{"compound": "Hf3Ni4Sb4", "space_group": "#121", "method": "r²SCAN", "energy above hull [meV/atom]": 0.0, "cohesive energy [eV/atom]": 5.02, "density [g/cm³]": 9.59, "formation energy with spin-orbit coupling [eV/atom]": -0.667}
{"compound": "Mg2Pd3In2", "space_group": "R-3m", "method": "r²SCAN", "mean Bader charge (Mg) [e]": 1.53, "mean Bader charge (Pd) [e]": -1.29, "mean Bader charge (In) [e]": 0.41}